DFT results

compound  space group  functional  remark  mixing energy relative to SnGe2 and PbGe2 in the Imma structure [meV/atom]
SnPbGe4  Cm, no. 8  vdW-DF-cx  doubtful: it includes the strain energy of another functional's geometry  11.07